CsHfCl$_5$ [Immm, #71] by r2SCAN+rVV10 -> effective electron mass in the a direction 0.66 m₀, electron effective mass along c 2.5 m₀, electron effective mass m$_e$* along the b direction 5.0 m₀
RbPHSe3 [C2/m] by r2SCAN+rVV10 -> electron effective mass m$_e$* along the b direction 0.27 m₀, electron effective mass along a direction 2° from [100] 0.30 m₀, electron effective mass at 2° from the normal to the ab plane 2.7 m₀
Rb$_2$CeTe$_3$O$_{12}$ [R$\bar{3}$m, #166] by r2SCAN -> conduction-band effective mass parallel to the ab plane 1.6 m₀, electron effective mass along c 1.8 m₀
Ti$_2$PdPtSn$_2$ [Pm, #6] by r2SCAN -> conduction-band effective mass 4° off the bc-plane normal 1.1 m₀, electron effective mass m$_e$* along the b direction 1.4 m₀, electron effective mass at 4° from the c axis 1.6 m₀
CuScGeSe$_3$ [Cmcm, #63] by r2SCAN -> electron effective mass m$_e$* along the b direction 0.27 m₀, effective electron mass in the a direction 0.44 m₀, electron effective mass along c 0.95 m₀
Sr$_2$AuO$_2$Cl [R$\bar{3}$m, #166] by r2SCAN -> conduction-band effective mass parallel to the ab plane 0.48 m₀, electron effective mass along c 19 m₀
BiNbF$_{10}$ [P$\bar{1}$, #2] by r2SCAN+rVV10 -> electron effective mass along a direction 3° from [100] 1.6 m₀, electron effective mass at 14° from the normal to the ac plane 2.2 m₀, electron effective mass at 12° from the normal to the ab plane 2.9 m₀
CsTl2AsCl6 [R-3] by r2SCAN+rVV10 -> conduction-band effective mass parallel to the ab plane 3.0 m₀, electron effective mass along c 3.2 m₀
La$_3$NiGaS$_7$ [P6$_3$, #173] by r2SCAN -> conduction-band effective mass parallel to the ab plane 9.3 m₀, electron effective mass along c 2.9 m₀
Cu$_3$As$_4$O$_6$F$_6$ [Cm, #8] by r2SCAN -> effective electron mass in the a direction 11 m₀, electron effective mass m$_e$* along the b direction 17 m₀, conduction-band effective mass normal to the (001) plane 49 m₀
Li$_4$PtHfO$_6$ [C2, #5] by r2SCAN -> conduction-band effective mass at 6° from [101] 1.2 m₀, electron effective mass m$_e$* along the b direction 3.9 m₀, conduction-band effective mass at 6° from [10$\bar{1}$] 11 m₀
NaSnP [P3m1, #156] by r2SCAN+rVV10 -> conduction-band effective mass parallel to the ab plane 0.25 m₀, electron effective mass along c 0.44 m₀
AgMgGaF$_6$ [P$\bar{3}$1c, #163] by r2SCAN -> conduction-band effective mass parallel to the ab plane 0.55 m₀, electron effective mass along c 0.54 m₀
KNa$_3$Al$_4$Se$_6$ [C2/m, #12] by r2SCAN+rVV10 -> conduction-band effective mass at 5° from [101] 0.36 m₀, conduction-band effective mass at 19° from [10$\bar{1}$] 0.64 m₀, electron effective mass m$_e$* along the b direction 0.79 m₀
OsSbS [P2$_1$/c, #14] by r2SCAN -> electron effective mass m$_e$* along the b direction 0.93 m₀, electron effective mass along a direction 7° from [100] 1.5 m₀, electron effective mass at 7° from the normal to the ab plane 2.6 m₀
SbTeCl [P3m1] by r2SCAN+rVV10 -> conduction-band effective mass parallel to the ab plane 0.15 m₀, electron effective mass along c 0.69 m₀
CCPS (CuCrP$_2$S$_6$) [P2$_1$/c, #14] by r2SCAN+rVV10 -> electron effective mass m$_e$* along the b direction 4.1 m₀, electron effective mass along a direction 3° from [100] 8.3 m₀
Rb8I4Br3Cl [R-3m] by r2SCAN+rVV10 -> conduction-band effective mass parallel to the ab plane 0.38 m₀, electron effective mass along c 0.36 m₀
Ba$_2$Pt$_3$O$_8$ [C2/m, #12] by r2SCAN -> electron effective mass m$_e$* along the b direction 2.2 m₀, electron effective mass at 5° from the c axis 4.0 m₀, conduction-band effective mass 5° off the bc-plane normal 8.3 m₀
Cs$_3$CuHg$_2$F$_9$ [C2/m, #12] by r2SCAN -> electron effective mass m$_e$* along the b direction 1.0 m₀, electron effective mass at 26° from the c axis 1.5 m₀, conduction-band effective mass at 9° from [101] 6.4 m₀
AgBePO$_4$ [I$\bar{4}$, #82] by r2SCAN -> conduction-band effective mass parallel to the ab plane 0.53 m₀, electron effective mass along c 0.55 m₀
KBa$_3$RuO$_6$ [R$\bar{3}$c, #167] by r2SCAN -> conduction-band effective mass parallel to the ab plane 18 m₀, electron effective mass along c 24 m₀
LiBa$_2$Si$_3$ [Fddd, #70] by r2SCAN -> effective electron mass in the a direction 0.51 m₀, electron effective mass m$_e$* along the b direction 0.54 m₀, electron effective mass along c 2.1 m₀
K$_5$O$_2$Br [Cmcm, #63] by r2SCAN+rVV10 -> electron effective mass m$_e$* along the b direction 0.44 m₀, effective electron mass in the a direction 0.48 m₀, electron effective mass along c 0.48 m₀